At the r²SCAN on HSE06 geometries level, Ge on Al's site next to Zn on Al's site in wurtzite AlN in P63mc (charge -1, spin 1/2, about C1 symmetry, nucleus: N with 3 Al at 1.86 to 1.88 Å and 1 Ge at 1.99 Å, 1.99 Å from the atom with the most spin) (remark: this charge is never the stable one) shows a ¹⁴N nuclear quadrupole coupling constant of 1.31 MHz and an integrated spin magnetization in the atom's Voronoi volume of 0.146 electrons.